Computed values

HSE06 hybrid DFT run on near-interface O interstitial in the m-HfO2(001)/a-SiO2 stack, 2.2 Å into the monoclinic HfO2 from interface 1, bonded to 2 Hf + 1 O at charge +2, bonded to 2 Hf + 1 Si at charge -2 (remark: one site in one model; the defect moves or rebonds away from this site; not converged with the cell's size; its depth differs with its charge; this method missed its lab check) finished: effective correlation energy U_eff at charge state +1 = 0.78 eV, effective correlation energy U_eff at charge state 0 = 0.38 eV, effective correlation energy U_eff at charge state -1 = -0.66 eV
r2SCAN meta-GGA run on C_i near the SiO2/4H-SiC(0001) and (000-1) interfaces (structure model 3), 4.8 Å into a-SiO2 from interface 1 (Si-face 4H-SiC(0001)/SiO2), coordinated by 1 O and 1 Si in charge state +2, by 1 O and 2 Si in charge state -2 (remark: one site in one model; includes a wider rearrangement of the stack; the defect moves or rebonds away from this site; its depth differs with its charge; the same calculation in HSE06 missed its lab check) finished: effective correlation energy U_eff at charge state +1 = -0.85 eV, effective correlation energy U_eff at charge state 0 = 3.32 eV